First-principles data

rev-vdW-DF2 predicts that the band of the O-H stretch of OH bonded to Hf and Si (one mode per cell) at the reacting site after the step Hf-O-H* + SiMe3(NMe2) → Hf-O-SiMe3* + HNMe2 (earlier: HfCl4 binds at O-H and loses Cl as HCl, then H2O replaces the grafted group's Cl with OH, releasing HCl (three times)) on (101) surface of α-cristobalite SiO2 with 4.9 Q³ silanols/nm² (1.6 nm² cell) (remark: such values missed their lab check in r2SCAN+rVV10; another conformer than in r2SCAN+rVV10; the product may have lower forms) has an ω_harm of 3589 cm⁻¹.
PBEsol predicts that the band of the antisymmetric Ge-H stretch of GeH2 bonded to Ge (mixed with the antisymmetric Ge-H stretch of GeH2 bonded to two Ge; one mode per cell) at the reacting site after the step Ge2H6(g) → Ge2H5* + H* (at the two atoms of one dimer (bare Ge and bare Ge)) on clean (2 × 1) Si(001) surface (2.4 nm² cell) (remark: the product may have lower forms) has an ω_harm of 2072 cm⁻¹.
PBEsol gives the band of the antisymmetric deformation of CH3 bonded to three Ru (2 modes per cell) at the reacting site after the step AlMe2(OiPr) → AlMe(OiPr)* + Me* on Ru(0001) with no preadsorbed species (1.0 nm² cell) (remark: such values missed their lab check in r2SCAN+rVV10; the product may have lower forms) an intensity-weighted harmonic frequency ΣI_iω_i/ΣI_i of 1215 cm⁻¹.
rev-vdW-DF2 gives the band of the Si-H stretch of SiH2 bonded to N and O (the higher in wavenumber of 2 such; one mode per cell) at the reacting site before the step O-H* + O-SiH2(NHtBu)* → (O)2SiH2* + tBuNH2 (earlier: SiH2(NHtBu)2 binds at O-H and loses NHtBu as tBuNH2) on OH-terminated amorphous InGaZnO4 (6.9 OH nm⁻²) (1.2 nm² cell) (remark: such values missed their lab check in r2SCAN+rVV10; one small patch, and a learned potential made the glass) an ω_harm of 2183 cm⁻¹.